With r2SCAN+rVV10, we obtain for HfTa₅O₈(PO₄)₂(P₂O₇)F₃ (P-1) a G-modulus of 56 GPa and an E-modulus of 121 GPa.
Calculations on Rb₁₆PbTi₁₅O₄₀ (Cm) with r2SCAN+U yield a relative mass loss Δm/m0 for the first O₂ release step of 0.5 %.
Calculations on the (01-12) Sc₃TiTa₄C₈ surface (R-3m) with PET-MAD, on structures that it relaxed and DFT didn't (remark: on the ScTaC2 side of (01−12), next to C and Sc) yield a dissociative adsorption barrier of gas-phase H₂ (MLIP, on MLIP-relaxed structures) of 0.31 eV, a MLIP activation barrier Ea for dissociation of adsorbed H₂ at MLIP-optimized geometries of 0.42 eV and a transition-state energy ETS for dissociative adsorption of H₂ (ML force field for both relaxation and energies) of 0.31 eV.
Calculations on Ac₈Mg₇Ir₄ (P-3) with r2SCAN+rVV10 yield a bulk modulus B of 34 GPa.
Calculations on the (001) YbTi₈O₆ surface (C2/m) with r²SCAN yield a work function φ of 2.46 eV.
With r²SCAN, we obtain for the (112) Sc₂HfN₃ surface (I4/mmm) a work function φ of 2.07 eV.
Calculations on BiMg₂ScO₆ (R3) with HSE yield an E_form of -2.29 eV atom⁻¹.
With r2SCAN+rVV10, we obtain for the (100) MnVW₄Se₁₂ surface (Amm2) a surface energy γ of 0.22 J m-2.
Calculations on RbVN₂ (Pbca) with r2SCAN+rVV10 yield a net magnetization of 0.00 μB/atom.
Calculations on Sr₂LaAlO₅ (P2₁/c) with HSE yield an E_form of -3.14 eV atom⁻¹.
With r2SCAN+rVV10, we obtain for the (111) Co₂ZnGa₄Ge surface (Pm) (non-spin-polarized) a surface energy γ of 1.24 J m-2.
Calculations on SiB₆CP₆ (R3m) with r2SCAN+rVV10 yield a net magnetization of 0.00 μB/atom.
Calculations on NaNi₁₇CuIn₃₆Sn₅ (P1) with r²SCAN yield an E_form of -0.16 eV atom⁻¹.
With r2SCAN+rVV10, we obtain for AlGeO₂(AsO₄) (P1) a crystal density of 3.76 g/cm3, an energy above the convex hull of competing phases of 103 meV atom⁻¹ and an E_coh of 5.14 eV atom⁻¹.
With r²SCAN, we obtain for Sc₂Rh₃Cd₂ (I4/mmm) a crystal density of 8.65 g/cm3, an energy above the convex hull of competing phases of 37 meV atom⁻¹, an E_coh of 4.49 eV atom⁻¹ and an electronic density of states at the Fermi level N(EF) of 0.32 per eV per atom.
Calculations on the (331) NbIrSi surface (F-43m) with r²SCAN (remark: may be polar) yield a surface energy γ of 2.57 J m-2.